First-principles data

With PBE+D3(BJ), we obtain for the (112̄0) face of LiAlS₂ [R3m] (5.7 Å thin film) (remark: doubtful: it includes the strain energy of another functional's geometry) a surface energy of 0.63 J m⁻².
Calculations on the (110) face of B2 MgSc (7.6 Å thin film) with WC (remark: doubtful: it includes the strain energy of another functional's geometry) yield a surface energy of 1.16 J m⁻².
With PET-OMAD-S (machine-learned potential), we obtain for the (110) face of B3 BeTe (13.9 Å thin film) a surface energy of 0.51 J m⁻².
With TPSS, we obtain for the (110) face of δ-H₄NBr (11.2 Å thin film) (remark: doubtful: it includes the strain energy of another functional's geometry) a surface energy of 0.13 J m⁻².
With r²SCAN, we obtain for the (100) face of Pd₄S [P4̄2₁c] (7.7 Å thin film) a surface energy of 1.36 J m⁻².
With GGA-PBE, we obtain for the (110) face of Pb₂SSe [P4/mmm] (6.1 Å thin film) a surface energy of 0.11 J m⁻².
Calculations on the (110) face of Hf₂Ta₃C₅ [I4/mmm] (6.8 Å thin film) with MACE-MPA-0 (machine-learned potential) yield a surface energy of 1.95 J m⁻².
With GGA-PBE, we obtain for the (101) surface of IrCoSi4 [P4/mmm] (9.6 Å film) (remark: doubtful: the cell's symmetry or starting geometry may have kept it from a lower structure) a surface energy of 1.20 J m⁻².
With MACE-MPA-0 (machine-learned potential), we obtain for the (100) face of ZrTiO₄ [C2/m] (18.2 Å thin film) a surface energy of 0.88 J m⁻².
Calculations on the (112̄0) face of SnGe₄SeTe₄ [R3m] (6.3 Å thin film) with GGA-PBEsol yield a surface energy of 0.46 J m⁻².
Calculations on the (001) surface of Ni3Ga2Sn2 [C2/m] (9.8 Å film) with GGA-PBE yield a surface energy of 0.78 J m⁻².
Calculations on the (101̄0) face of AlGa₂N₃ [P3̄m1] (5.2 Å thin film) with WC (remark: doubtful: it includes the strain energy of another functional's geometry) yield a surface energy of 2.74 J m⁻².